Computed values

| formula | space group | case | method | remark | highest Γ-point phonon frequency [cm⁻¹] | measured |
|---|---|---|---|---|---|---|
| manganese disilicide (MnSi2) | P4/mmm | - | LDA | doubtful: differences from other cells or methods may come from unequal k-meshes, smearings or other settings; without LO-TO splitting | 507 | - |
| CsOsF6 | R-3m | +3.6% shear strain between [1-100] and [11-20] | MACE-MPA-0 (machine-learned potential) | without LO-TO splitting | 637 | - |
| zirconium cobalt silicide (Zr2CoSi2) | C2/m | - | HSE06 | without LO-TO splitting | 424 | - |
| ZrS2Br2 | C2/m | -1% biaxial strain in the (001) plane | rVV10 | without LO-TO splitting | 517 | - |
| yttrium orthoniobate (YNbO4) | F-43m | - | r2SCAN+D3(BJ)-ATM | without LO-TO splitting | 961 | YNbO4 (M fergusonite (monoclinic), C2/c): highest zone-centre phonon = 815 cm⁻¹ (powder, Raman-active modes only, Raman spectroscopy) |
| Co2HfSi2 | I4/mmm | +2.4% shear strain between [100] and [001] | HISS | without LO-TO splitting | 542 | - |
| rubidium bisulfide (RbHS) | P2_1/m | (010) plane strained biaxially by +1.5%, remaining dimensions unchanged | PBEsol | without LO-TO splitting | 2563 | - |
| sodium iron sulfide (NaFeS3) | R-3 | - | PBEsol | without LO-TO splitting | 437 | - |